Calculated properties

With r2SCAN+SOC, we obtain for Sc2Au4Cu2B in I4/mmm a near-Fermi-level density of states (DOS, window half-width ≈ 0.2 eV) of 0.428 states/eV per atom.